{"compound": "*Al(CH2CHCH2) → *Al + *CH2CHCH2 on IrAl(110), Al/Ir-terminated", "method": "r2SCAN+rVV10//rev-vdW-DF2", "remark": "this method puts whole depositions too far uphill", "reaction energy (each species adsorbed separately) [eV]": -0.14}
{"compound": "hydroxylated monoclinic-phase HfO2 (-111), OH site density 2.3 per nm² terminal plus 2.3 per nm² bridging", "system": "reaction O-H* + SiMe3(OEt) → O-SiMe3* + EtOH (first ligand exchange), 1.31 nm² supercell", "method": "r2SCAN+rVV10", "remark": "not checked against measurements; other bonds change too", "reaction energy (from the separated reactants to the separated products) [eV]": -0.30, "reaction energy (from the separated reactants to the adsorbed products, before desorption) [eV]": -1.27, "desorption energy of the gaseous product [eV]": 0.97}
{"compound": "Al(CH3)2* + RhCl(CO)2* → Al(CH3)2Cl* + Rh(CO)2* on RhAl(110) (Al/Rh termination)", "method": "r2SCAN+rVV10//rev-vdW-DF2", "remark": "this method puts whole depositions too far uphill", "reaction energy (each species adsorbed separately) [eV]": -0.76}
{"compound": "reaction Mo((CH3)3CNH)((CH3)3CN)(NH2)* → Mo((CH3)3CN)(NH2)* + (CH3)3CNH* on Mo/N-terminated β-Mo2N(001)", "method": "RPBE//rev-vdW-DF2", "remark": "this method puts whole depositions too far uphill; the program warned about an electronic state", "reaction energy (each species adsorbed separately) [eV]": -0.09}
{"compound": "step in which adsorbed MoOCl3 and adsorbed Si react to give adsorbed MoOCl2 and adsorbed SiCl on Mo(110)", "method": "rev-vdW-DF2", "remark": "this method puts whole depositions too far uphill", "reaction energy (each species adsorbed separately) [eV]": 0.50}
{"compound": "reaction SiOCH(CH3)2* → CH3CH(CH3)O* + Si* on Si-terminated C54-TiSi2(111)", "method": "RPBE//rev-vdW-DF2", "remark": "not checked against measurements; the surface itself rearranges", "reaction energy (each species adsorbed separately) [eV]": 0.11}
{"compound": "otherwise hydrogen-covered (0001) face of 4H-SiC with bilayer steps", "system": "reaction Si2H6(g) → SiH3* + SiH3* (dissociative adsorption) at two neighbouring atoms of a step's edge (bare C and bare C), 2.62 nm² supercell", "method": "r2SCAN+rVV10", "remark": "not checked against measurements", "reaction energy (from the separated reactants to the product) [eV]": -3.44}
{"compound": "step in which adsorbed CHCHCCH and adsorbed O react to give adsorbed CHCCHC and adsorbed OH on Ir(211)", "method": "rev-vdW-DF2", "remark": "not checked against measurements", "reaction energy (each species adsorbed separately) [eV]": 0.27}